FeGaO2Br2, sheet, on the lattice of FeGaO2Cl2 by PBEsol -> mean nearest-neighbour distance 2.107 angstrom, vertical distance between the top and bottom atoms 5.535 angstrom, average Br-site bond length (2 nearest neighbors) 2.476 angstrom